orthorhombic ZrVCu (Imma, no. 74), on the lattice of ZrVIr by optB88-vdW → density of electronic states g(E) within roughly 0.2 eV on either side of the Fermi level 1.564 states/eV per atom, degree of spin polarisation around EF -4.30 %, highest spin magnetic moment among all atomic sites 0.409 μB
rhombohedral Mn2GaB6 (R-3m, no. 166) by vdW-DF-cx+SOC → density of electronic states g(E) within roughly 0.2 eV on either side of the Fermi level 0.421 states/eV per atom, highest spin magnetic moment among all atomic sites 2.663 μB, magnitude of the largest atomic orbital magnetic moment 0.012 μB
Zr2TiPtSi4 (Pm), on the lattice of Zr2TiNiSi4 by DFT (PBEsol) (remark: doubtful: the average over energy may be far from the value at the Fermi level itself, and can even change the other way) → density of electronic states g(E) within roughly 0.2 eV on either side of the Fermi level 0.427 states/eV per atom
AuF (I4/mmm) by DFT-LDA → density of electronic states g(E) within roughly 0.2 eV on either side of the Fermi level 1.019 states/eV per atom, mean carrier speed at the Fermi energy 1.977 10⁵ m/s
orthorhombic Ti3NbC3N (Amm2, no. 38) by hybrid DFT (HSE06) → density of electronic states g(E) within roughly 0.2 eV on either side of the Fermi level 0.264 states/eV per atom
tetragonal CdPt5P (P4/mmm, no. 123) by r2SCAN+D3(BJ)-ATM → density of electronic states g(E) within roughly 0.2 eV on either side of the Fermi level 0.394 states/eV per atom
tetragonal BaZnAg3 (I4mm, no. 107) by hybrid DFT (HSE06) → density of electronic states g(E) within roughly 0.2 eV on either side of the Fermi level 0.354 states/eV per atom, arithmetic mean of the Voigt and Reuss shear moduli 9.74 GPa, aggregate Young's modulus Y (VRH) 27.23 GPa, elastic stiffness constant C11 67.10 GPa, elastic stiffness constant C12 21.90 GPa, elastic stiffness constant C13 40.88 GPa
cubic Ag2RuBr6 (Fm-3m, no. 225) by LAK (remark: not the ground state) → density of electronic states g(E) within roughly 0.2 eV on either side of the Fermi level 0.443 states/eV per atom, degree of spin polarisation around EF -100 %, highest spin magnetic moment among all atomic sites 1.415 μB
monoclinic TiMoReS6 (Cm, no. 8), at 4.5 GPa by r2SCAN+rVV10 → density of electronic states g(E) within roughly 0.2 eV on either side of the Fermi level 0.176 states/eV per atom
cubic TiNiCuZn (F-43m, no. 216) by r2SCAN-L → density of electronic states g(E) within roughly 0.2 eV on either side of the Fermi level 0.817 states/eV per atom, mean carrier speed at the Fermi energy 2.954 10⁵ m/s
monoclinic InGa3N3As (Cm, no. 8) by DFT (r2SCAN) → density of electronic states g(E) within roughly 0.2 eV on either side of the Fermi level 0.043 states/eV per atom
hexagonal ordered ZrSb0.5P0.5 (P6_3/mmc, no. 194) by SCAN+rVV10 → density of electronic states g(E) within roughly 0.2 eV on either side of the Fermi level 0.234 states/eV per atom